DFT results

The reaction O-ZrI3* + H2O → O-ZrI2(OH)* + HI (co-reactant's ligand exchange; following O-H* + ZrI4 → O-ZrI3* + HI; the grafted Zr is bonded to one O and one OH of the surface) on hydroxylated α-cristobalite SiO₂(101) (single silanols, 4.9 OH/nm²) (calculated in a cell of 1.63 square nanometers) was studied in transition-state theory on RPBE//r2SCAN+rVV10 (remark: r2SCAN+rVV10 missed its lab check on barriers), where its log_10 k(400 °C) for barrier crossing by the adsorbed reactant (k in s⁻¹) equals 4.5.
Within transition-state theory on rev-vdW-DF2//r2SCAN+rVV10, the etch step (*N)2(*NH)SiH + HF(g) + HF(g) → (*N)2(*NH)SiF + HF(g) + H2(g) (HF replacing H, with a second HF as the proton's relay) on (0001) β-Si₃N₄ bearing 6.0 Si-H bonds and 6.0 NH groups per nm² (computational cell spanning 1.50 nm² in the surface plane) (remark: r2SCAN+rVV10 missed its lab check on barriers) is found to have a log10 of the forward rate constant (s⁻¹) at 25 °C, starting from the adsorbed reactant of -13.3, a log10 of the forward rate constant (s⁻¹) at 250 °C, starting from the adsorbed reactant of -2.5 and a log10 of the forward rate constant (s⁻¹) at 600 °C, starting from the adsorbed reactant of 3.3.